Within PBEsol, polar orthorhombic (Pca21) ZrO2 ((011) film at -2% biaxial strain, single domain, axis 1 the long one and 3 along the polarization as counted from fluorite) (remark: not checked against measurements) is found to have an effective thin-film piezoelectric coefficient d33,f (substrate-clamped, along the surface normal) of -1.10 pm/V.
the dissociative attachment process e + WOS → O + WS⁻ in the gas phase was studied in r²SCAN-D4//ωB97X-D3(BJ) (remark: not checked against measurements; a ground state's spin is unsure), where its thermodynamic threshold energy at 0 K equals 5.88 eV.
The band of the antisymmetric N-H stretch of NH2 bonded to Si (one mode per cell) at the reacting site after the step NH3(g) → NH2* + H* (at two bonded surface atoms (bare Si and bare Si)) on H/Si(110) (H-capped everywhere but the reacting site) (1.3 nm² supercell) was studied in rev-vdW-DF2 (remark: the product may have lower forms), where its band position (harmonic approximation) equals 3477 cm-1.
The recoil ejection of F from the surface of F-modified W(110) (4.7 F nm⁻² added to the bare surface) (fluorine at the very top of the slab, attached through 2 F–W bonds, recoiling perpendicularly outward, 0 K, 0.85 nm² cell) was studied in r²SCAN, where its mean length of its F-W bonds to the surface (before the kick) equals 2.12 Å, its Bader charge on the kicked F atom before the kick equals -0.68 e and its average QTAIM charge of the W atoms directly bonded to it before the impulse equals 0.29 e.
The 90 O atoms in amorphous mixed oxide of indium, gallium and zinc in the atomic proportions 5:1:6 (quenched, defect-free, sample ID 2) was studied in r²SCAN (remark: not checked against measurements; a learned potential made the glass), where its initial-state ΔBE(O 1s), avg. of the 3 atoms bonded to 1 Ga + 2 Zn vs. avg. of all O equals -0.31 eV, its mean initial-state O 1s BE shift from the all-site mean for the 5 sites with 2 In, 1 Ga and 1 Zn nearest neighbours equals 0.25 eV, its initial-state ΔBE(O 1s), avg. of the 5 atoms bonded to 2 In + 1 Zn vs. avg. of all O equals -0.39 eV, its initial-state ΔBE(O 1s), avg. of the 20 atoms bonded to 2 In + 2 Zn vs. avg. of all O equals 0.03 eV, its initial-state O 1s core-level shift (CLS) from the mean binding energy of all O sites, averaged over the 5 with 3 In nearest neighbours equals -0.33 eV and its initial-state ΔBE(O 1s), avg. of the 11 atoms bonded to 3 In + 1 Zn vs. avg. of all O equals 0.16 eV.
Within r²SCAN+rVV10, the etch step CH3F(g) → CH2 (on 3 W) + F (on 1 W) + H (on 3 W) (CH3F breaking its C-F bond) on bare WC(0001), ending in W (surface unit cell of 0.88 nm²) (remark: the saddle may be that of another motion) is found to have a r(F-C) at the TS, bond broken of 1.45 Å and a lower bound on the imaginary frequency of the first-order saddle point of 1091 cm-1.
Within HSE06 on r²SCAN+rVV10 geometries, Lu-substituted polar orthorhombic Hf0.5Zr0.5O2 with Lu on 18.8% of cation sites and 4.69% of the O sites vacant to compensate it (fully relaxed Hf13Zr13Lu6O61 supercell, one special quasi-random structure) (remark: not checked against measurements; the polar phase is strongly distorted) is found to have a computed E_gap (counting any defect levels) of 4.9 eV.
Within transition-state theory on r²SCAN-D4//PBE0-D3(BJ), the gas-phase reaction ZrEt(NMe2)3 → ZrH(NMe2)3 + C2H4 (remark: not checked against measurements) is found to have a log10 of the high-pressure-limit rate constant in s⁻¹ at 200 °C of -2.0, a log10 of the high-pressure-limit rate constant in s⁻¹ at 300 °C of 0.6 and a log10 of the high-pressure-limit rate constant in s⁻¹ at 400 °C of 2.4.
Within transition-state theory on ωB97M-V//r²SCAN+rVV10, the reaction [C6H13S]* + MoO2Cl2 → Cl* + [C6H13S]MoO2Cl at a full inhibitor layer of hexanethiol (bound by HexSH + OH* → C6H13S* + H2O; 4.5 per nm²) on amorphous Al2O3 with 7.2 OH/nm² (in-plane cell area 1.11 nm², pressure of the gas 10 Pa) (remark: not checked against measurements; from a constrained structure, not a true saddle; one patch of a glass that a learned potential made; the separated products may be too high; the slab has a lower form; with estimated vibrations) is found to have a log₁₀ of the net reaction rate per surface site (s⁻¹) at 250 °C, side reactions ignored of -0.4, a log₁₀ of the net reaction rate per surface site (s⁻¹) at 400 °C, side reactions ignored of -0.4 and a log₁₀ of the net reaction rate per surface site (s⁻¹) at 550 °C, side reactions ignored of -0.3.
Within PBE0-D3(BJ)//ωB97X-D3(BJ), the gas-phase dissociative ionization e⁻ + SnBrI3 → SnI3 + Br⁺ + 2 e⁻ (remark: not checked against measurements) is found to have a thermodynamic threshold energy at 0 K of 14.58 eV.
Within DD-PBE0 on r²SCAN geometries, interstitially incorporated Al in amorphous TeO2 (q = +1, midgap Fermi level, mean over the most stable site in each supercell) (remark: not checked against measurements; a learned potential made the glass) is found to have a solution energy referenced to the isolated Al atom of -8.26 eV.
Within optB88-vdW//r²SCAN+rVV10, the reaction O-H* + InMe3 → O-InMe2* + CH4 (InMe3 = trimethylindium) on amorphous SiO2 with 4.1 OH per nm² (1.45 nm² cell) (remark: not checked against measurements; one patch of a glass that a learned potential made; the slab has a lower form) is found to have a reaction energy from the separated reactants to the adsorbed products of -2.19 eV, a net reaction energy with reactants and products at infinite separation of -2.00 eV and a ΔE_des (gaseous product) of 0.19 eV.
The removal of one surface atom as IrCl3(g) on Ir(111) surface carrying 15.7 adsorbed chlorine atoms per nm², with no termination before adsorption (surface unit cell of 0.76 nm²) was studied in rev-vdW-DF2//r²SCAN+rVV10 (remark: not checked against measurements; a rebuilt layer, which a real surface needn't reach; an upper bound), where its energy cost of removal at the easiest site found, with any ligands abstracted from the surface equals 3.41 eV.
The reaction H(g) → H(surface) on wurtzite-structure ZnO (10-10) facet taken from the bare state to a surface loading of 8.9 H atoms per nm² (surface unit cell of 1.34 nm²) was studied in r²SCAN+rVV10 (remark: not checked against measurements), where its average reaction energy from zero to this coverage equals -2.65 eV.
HNEtMe adsorbed on bare monoclinic HfO2(-111) (intact molecule, surface coverage 0.76 nm^-2) was studied in RPBE-D3//r²SCAN+rVV10, where its adsorption energy E_ads (negative = exothermic) equals -1.48 eV.
A Zn atom (bonded to 3 O; to 4 O without the defect; 2.19 Å from the defect) at an O vacancy (charge 0; the missing O was bonded to 1 In and 2 Zn; nearest metals In at 1.8 Å, Zn at 1.8 Å, Zn at 2.2 Å, Zn at 2.8 Å and In at 3.4 Å) in amorphous In-Ga-Zn oxide (In:Ga:Zn = 1:1:2) was studied in HSE06 on r²SCAN geometries (remark: such values missed their lab check; a learned potential made the glass), where its ⁶⁷Zn NMR quadrupolar coupling parameter C_Q equals 21.9 MHz.